Simulation summary

crystal	space group	case	method	remark	result
SiC	F-43m	N on Si's site at the extrinsic stacking fault on (111), charge +1	DFT (r2SCAN)	not checked against measurements	dopant segregation energy at the site closest to the fault plane, taken from the side of the polar fault with the lower dopant energy, negative values meaning segregation is favored 0.147 eV; dopant segregation energy at the most favorable site near the fault, taken from the side of the polar fault with the lower dopant energy, negative values meaning segregation is favored 0.002 eV
hexagonal Ru	P63/mmc	Cd replacing Ru at the I2 fault, (0001) plane,	PBEsol on r²SCAN geometries	not checked against measurements; the reference site may not be converged	segregation energy at the site closest to the fault plane (negative = bound) -0.745 eV